DFT results

Task: estimate the r2SCAN result for a Ga atom (bonded to 4 O at 1.82 to 1.87 Å) in low-density a-InGaZnO<sub>4</sub> (ρ = 4.75 g/cm³) (quenched structure 2, no defects) (remark: such values missed their lab check; a learned potential made the glass).
Answer: ⁷¹Ga NMR quadrupolar coupling parameter C_Q 23.6 MHz and EFG asymmetry parameter η 0.43